Computed values

## Al27BiP26 (110) surface [F-43m, #216]
DFT (r2SCAN) results
E_surf: 0.97 J m-2